Computed values

Calculations on the reaction PH3(g) → PH2* + H* (dissociative adsorption) at the two atoms of the upper terrace's last dimer (bare Si and bare Si) on clean Si(001)-(2×1) with rebonded SB steps (surface cell area 4.73 nm²) with r²SCAN+rVV10 (remark: a bare dimer is flat rather than buckled in some state; the steps were kept buckled, though a level form with spins is lower in some methods) yield a TS distance between the P and Si atoms that become bonded of 2.29 Å, a TS distance between the H and Si atoms that become bonded of 2.09 Å, a R(P-H) in the transition-state geometry, bond broken of 1.56 Å and a lower bound on ν_imag at the transition state of 912 cm^-1.